Calculated properties

compound & space group & case & method & remark & result \\
\hline
Ga6Al2N7P & P3m1 & neutral Ga vacancy (site 4 of 6), 48-atom cell, from the pure elements & r2SCAN+D3(BJ) & doubtful: it includes the strain energy of another functional's geometry & formation energy 4.98 eV \\
Rb₂B₂Se₇ & P1̄ & Al substitutional on B (Al_B), substituted fraction x = 1/8 & HSE06 hybrid DFT & - & theoretical widest gap near the Fermi level 2.818 eV; theoretical gap between filled and empty levels 2.818 eV \\
HgAgCuSiS₄ & I4̄ & - & r2SCAN meta-GGA & - & electron effective mass 0.17 electron masses \\
Hf5ZrCo4 & P4/mmm & (110) surface, 6.7 Å film & DFT (PBEsol) & - & surface energy 1.85 J/m² \\
copper(I) tetracyanoborate & P4̄3m & P substitutional on N (P_N), substituted fraction x = 1/16 & HSE06 hybrid DFT & - & theoretical widest gap near the Fermi level 4.082 eV; theoretical gap between filled and empty levels 4.082 eV \\
ordered KTe₀.₅Se₁.₅ & P2₁/c & Sb substitutional on Se (Sb_Se) (site 3 of 3), substituted fraction x = 1/12 & MACE-MPA-0 (machine-learned potential) & - & substitution energy 0.34 eV \\
AlZnCu₄(010) surface & C2/m & 5.2 Å thin film & HSE06 hybrid DFT & - & density of states within about 0.2 eV of the Fermi level 0.259 states/eV per atom \\
V₂Ti₄C₃N₃ & P3m1 & neutral C-on-N antisite (C_N) (site 3 of 3), 48-atom supercell & DFT (PBEsol) & - & density of states within about 0.4 eV of the Fermi level 0.418 states/eV per atom \\